the aqueous cleavage of the Ga-N bond of Ga(OH)F(H2O)-NHGa(OH)2(H2O) (a cluster model of GaN) by OH⁻, 3 further explicit waters, etchant at 1 mol/L, hydrolysis; ωB97M-V/SMD//B3LYP-D4 (remark: this method missed its lab check; includes the metal's uptake of water; the metal may hold too few waters; forms with a further bridge, which can be much lower, were left out); ΔG$_{RC}$ relative to isolated reactants (T = 25 °C): -50.7 kJ/mol; relative Gibbs free energy of the Ga–N cleavage TS at 25 °C (separated reactants = 0): 3.7 kJ/mol; Gibbs energy ΔG of the post-reactive complex relative to the reactants at infinite separation (25 °C): -60.2 kJ/mol
the aqueous cleavage of the Zr-O bond of Zr(OH)3-OZr(OH)3 (a cluster model of ZrO2) by water (helped by NH3), 3 further explicit waters, etchant at 1 mol/L, hydrolysis; LC-ωPBE-D3(BJ)/SMD//B3LYP-D4 (remark: this method missed its lab check; includes the metal's uptake of water; the metal may hold too few waters; forms with a further bridge, which can be much lower, were left out); ΔG$_{RC}$ relative to isolated reactants (T = 25 °C): -94.3 kJ/mol; Gibbs energy ΔG of the post-reactive complex relative to the reactants at infinite separation (25 °C): -48.3 kJ/mol
Si(OSiH$_3$)(OH)$_2$–OSiH$_3$ + H$_3$O⁺(aq) (Si–O acid hydrolysis, SiO$_2$ cluster model), 6 additional explicit water molecules, 1 M etchant, associative mechanism; r2SCAN-D4/SMD//B3LYP-D4 (remark: this method missed its lab check; probably too high, as the hydronium must stay beside the bond); ΔG$_{RC}$ relative to isolated reactants (T = 25 °C): 11.1 kJ/mol; relative Gibbs energy of intermediate 1 (adduct, 25 °C, separated reactants = 0): 67.3 kJ/mol; G$_{rel}$ of the 2nd TS (H transfer, 25 °C, reference: reactants at infinite separation): 73.9 kJ/mol; Gibbs energy ΔG of the 2nd intermediate (addition complex) relative to the infinitely separated reactants at 25 °C: 75.9 kJ/mol; Gibbs energy ΔG of the post-reactive complex relative to the reactants at infinite separation (25 °C): 30.0 kJ/mol
aqueous oxidation of the Si-Si bond of SiH-Si under the dimer of a nine-atom cage cut from Si(100) and capped with H (a cluster model of silicon) by peracetic acid, stepwise oxidative pathway, 1 M etchant, 3 added explicit waters; PBE0-D3(BJ)/SMD//B3LYP-D4 (remark: this method missed its lab check); ΔG$_{RC}$ relative to isolated reactants (T = 25 °C): 19.8 kJ/mol; relative Gibbs energy of the intermediate (bond unbroken, 25 °C, separated reactants = 0): 79.2 kJ/mol; TS2 free energy at 25 °C referenced to infinitely separated reactants (Si-O bond making, Si-Si and O-O bond breaking): 95.4 kJ/mol; Gibbs energy ΔG of the post-reactive complex relative to the reactants at infinite separation (25 °C): -431.9 kJ/mol